* an isolated pair of neutral Mg and K atoms, lowest electronic state found, classical scattering by the repulsive part of the potential, by centre-of-mass energy: scalar-relativistic CCSD(T) (remark: not checked against measurements) momentum-transfer cross section (at 100 eV) 3.23 Å², momentum-transfer cross section (at 300 eV) 1.61 Å², momentum-transfer cross section (at 1000 eV) 0.717 Å², momentum-transfer cross section (at 3000 eV) 0.297 Å²
* single gas-phase pair of neutral S and Cl atoms, lowest electronic state found, classical scattering, repulsive part of the potential, vs. center-of-mass energy: scalar-relativistic r2SCAN (remark: not checked against measurements) momentum-transfer cross section (at 100 eV) 3.26 Å², momentum-transfer cross section (at 300 eV) 1.84 Å², momentum-transfer cross section (at 1000 eV) 0.800 Å², momentum-transfer cross section (at 3000 eV) 0.342 Å²
* single gas-phase pair of neutral H and V atoms, lowest electronic state found, classical scattering, repulsive part of the potential, vs. center-of-mass energy: scalar-relativistic r2SCAN (remark: not checked against measurements) momentum-transfer cross section (at 100 eV) 0.786 Å², momentum-transfer cross section (at 300 eV) 0.355 Å², momentum-transfer cross section (at 1000 eV) 0.113 Å², momentum-transfer cross section (at 3000 eV) 0.0309 Å²
* single gas-phase pair of neutral He and Mo atoms, lowest electronic state found, classical scattering, repulsive part of the potential, vs. center-of-mass energy: scalar-relativistic CCSD(T) (remark: not checked against measurements) momentum-transfer cross section (at 100 eV) 1.60 Å², momentum-transfer cross section (at 300 eV) 0.811 Å², momentum-transfer cross section (at 1000 eV) 0.325 Å², momentum-transfer cross section (at 3000 eV) 0.113 Å²
* single gas-phase pair of neutral K and Pt atoms, lowest electronic state found, classical scattering, repulsive part of the potential, vs. center-of-mass energy: scalar-relativistic CCSD(T) (remark: not checked against measurements) momentum-transfer cross section (at 100 eV) 4.24 Å², momentum-transfer cross section (at 300 eV) 2.69 Å², momentum-transfer cross section (at 1000 eV) 1.50 Å², momentum-transfer cross section (at 3000 eV) 0.783 Å²
* single gas-phase pair of neutral Br and Hg atoms, lowest electronic state found, classical scattering, repulsive part of the potential, vs. center-of-mass energy: scalar-relativistic PBE0 (remark: not checked against measurements) momentum-transfer cross section (at 100 eV) 5.10 Å², momentum-transfer cross section (at 300 eV) 3.31 Å², momentum-transfer cross section (at 1000 eV) 1.90 Å², momentum-transfer cross section (at 3000 eV) 1.04 Å²
* an isolated pair of neutral Mg and Pd atoms, lowest electronic state found, classical scattering by the repulsive part of the potential, by centre-of-mass energy: scalar-relativistic CCSD(T) (remark: not checked against measurements) momentum-transfer cross section (at 100 eV) 3.57 Å², momentum-transfer cross section (at 300 eV) 2.13 Å²
* single gas-phase pair of neutral Ca and Rb atoms, lowest electronic state found, classical scattering, repulsive part of the potential, vs. center-of-mass energy: scalar-relativistic r2SCAN (remark: not checked against measurements) momentum-transfer cross section (at 100 eV) 4.50 Å², momentum-transfer cross section (at 300 eV) 2.57 Å², momentum-transfer cross section (at 1000 eV) 1.24 Å², momentum-transfer cross section (at 3000 eV) 0.596 Å²
* single gas-phase pair of neutral Hf and Au atoms, lowest electronic state found, classical scattering, repulsive part of the potential, vs. center-of-mass energy: scalar-relativistic ωB97M-V (remark: not checked against measurements) momentum-transfer cross section (at 100 eV) 5.40 Å², momentum-transfer cross section (at 300 eV) 3.62 Å², momentum-transfer cross section (at 1000 eV) 2.18 Å², momentum-transfer cross section (at 3000 eV) 1.29 Å²
* single gas-phase pair of neutral Te and Ba atoms, lowest electronic state found, classical scattering, repulsive part of the potential, vs. center-of-mass energy: scalar-relativistic Hartree-Fock (remark: not checked against measurements) momentum-transfer cross section (at 100 eV) 6.69 Å², momentum-transfer cross section (at 300 eV) 4.06 Å², momentum-transfer cross section (at 1000 eV) 2.20 Å², momentum-transfer cross section (at 3000 eV) 1.16 Å²
* an isolated pair of neutral Na and Mo atoms, lowest electronic state found, classical scattering by the repulsive part of the potential, by centre-of-mass energy: scalar-relativistic MP2 (remark: not checked against measurements; less sure, as one determinant describes the pair poorly) momentum-transfer cross section (at 100 eV) 3.47 Å², momentum-transfer cross section (at 300 eV) 1.92 Å², momentum-transfer cross section (at 1000 eV) 0.953 Å², momentum-transfer cross section (at 3000 eV) 0.447 Å²
* single gas-phase pair of neutral Cr and La atoms, lowest electronic state found, classical scattering, repulsive part of the potential, vs. center-of-mass energy: scalar-relativistic PBE0 (remark: not checked against measurements) momentum-transfer cross section (at 100 eV) 4.19 Å², momentum-transfer cross section (at 300 eV) 2.69 Å², momentum-transfer cross section (at 1000 eV) 1.48 Å², momentum-transfer cross section (at 3000 eV) 0.782 Å²
* single gas-phase pair of neutral P and Sc atoms, lowest electronic state found, classical scattering, repulsive part of the potential, vs. center-of-mass energy: scalar-relativistic PBE0 (remark: not checked against measurements) momentum-transfer cross section (at 100 eV) 3.26 Å², momentum-transfer cross section (at 300 eV) 1.90 Å², momentum-transfer cross section (at 1000 eV) 0.839 Å², momentum-transfer cross section (at 3000 eV) 0.368 Å²
* single gas-phase pair of neutral Ge and Ir atoms, lowest electronic state found, classical scattering, repulsive part of the potential, vs. center-of-mass energy: scalar-relativistic r2SCAN (remark: not checked against measurements) momentum-transfer cross section (at 100 eV) 4.58 Å², momentum-transfer cross section (at 300 eV) 3.01 Å², momentum-transfer cross section (at 1000 eV) 1.71 Å², momentum-transfer cross section (at 3000 eV) 0.960 Å²
* single gas-phase pair of neutral Be and N atoms, lowest electronic state found, classical scattering, repulsive part of the potential, vs. center-of-mass energy: scalar-relativistic PBE0 (remark: not checked against measurements) momentum-transfer cross section (at 100 eV) 0.987 Å², momentum-transfer cross section (at 300 eV) 0.417 Å², momentum-transfer cross section (at 1000 eV) 0.145 Å², momentum-transfer cross section (at 3000 eV) 0.0431 Å²
* single gas-phase pair of neutral Xe and Hg atoms, lowest electronic state found, classical scattering, repulsive part of the potential, vs. center-of-mass energy: scalar-relativistic ωB97M-V (remark: not checked against measurements) momentum-transfer cross section (at 100 eV) 6.13 Å², momentum-transfer cross section (at 300 eV) 4.00 Å², momentum-transfer cross section (at 1000 eV) 2.33 Å², momentum-transfer cross section (at 3000 eV) 1.30 Å²
* single gas-phase pair of neutral Ga and Sn atoms, lowest electronic state found, classical scattering, repulsive part of the potential, vs. center-of-mass energy: scalar-relativistic PBE0 (remark: not checked against measurements) momentum-transfer cross section (at 100 eV) 4.47 Å², momentum-transfer cross section (at 300 eV) 2.89 Å², momentum-transfer cross section (at 1000 eV) 1.60 Å², momentum-transfer cross section (at 3000 eV) 0.838 Å²
* single gas-phase pair of neutral C and Al atoms, lowest electronic state found, classical scattering, repulsive part of the potential, vs. center-of-mass energy: scalar-relativistic LDA (remark: not checked against measurements) momentum-transfer cross section (at 100 eV) 1.72 Å², momentum-transfer cross section (at 300 eV) 0.857 Å², momentum-transfer cross section (at 1000 eV) 0.356 Å², momentum-transfer cross section (at 3000 eV) 0.126 Å²
* single gas-phase pair of neutral Rh and Te atoms, lowest electronic state found, classical scattering, repulsive part of the potential, vs. center-of-mass energy: scalar-relativistic LDA (remark: not checked against measurements) momentum-transfer cross section (at 100 eV) 5.25 Å², momentum-transfer cross section (at 300 eV) 3.47 Å², momentum-transfer cross section (at 1000 eV) 1.95 Å², momentum-transfer cross section (at 3000 eV) 1.07 Å²
* single gas-phase pair of neutral N and Co atoms, lowest electronic state found, classical scattering, repulsive part of the potential, vs. center-of-mass energy: scalar-relativistic PBE0 (remark: not checked against measurements) momentum-transfer cross section (at 100 eV) 1.83 Å², momentum-transfer cross section (at 300 eV) 1.10 Å², momentum-transfer cross section (at 1000 eV) 0.549 Å², momentum-transfer cross section (at 3000 eV) 0.231 Å²
* single gas-phase pair of neutral Ni and Ta atoms, lowest electronic state found, classical scattering, repulsive part of the potential, vs. center-of-mass energy: scalar-relativistic r2SCAN (remark: not checked against measurements) momentum-transfer cross section (at 100 eV) 3.94 Å², momentum-transfer cross section (at 300 eV) 2.62 Å², momentum-transfer cross section (at 1000 eV) 1.55 Å², momentum-transfer cross section (at 3000 eV) 0.873 Å²
* an isolated pair of neutral O and Tc atoms, lowest electronic state found, classical scattering by the repulsive part of the potential, by centre-of-mass energy: scalar-relativistic MP2 (remark: not checked against measurements) momentum-transfer cross section (at 100 eV) 2.44 Å², momentum-transfer cross section (at 300 eV) 1.55 Å², momentum-transfer cross section (at 1000 eV) 0.802 Å²
* isolated system of two neutral chlorine atoms, lowest electronic state found, classical scattering, repulsive part of the potential, vs. center-of-mass energy: scalar-relativistic r2SCAN (remark: not checked against measurements) momentum-transfer cross section (at 100 eV) 3.29 Å², momentum-transfer cross section (at 300 eV) 1.92 Å², momentum-transfer cross section (at 1000 eV) 0.829 Å², momentum-transfer cross section (at 3000 eV) 0.356 Å²
* an isolated pair of neutral Rb and Xe atoms, lowest electronic state found, classical scattering by the repulsive part of the potential, by centre-of-mass energy: scalar-relativistic Hartree-Fock (remark: not checked against measurements) momentum-transfer cross section (at 100 eV) 6.38 Å², momentum-transfer cross section (at 300 eV) 3.66 Å², momentum-transfer cross section (at 1000 eV) 1.91 Å², momentum-transfer cross section (at 3000 eV) 0.995 Å²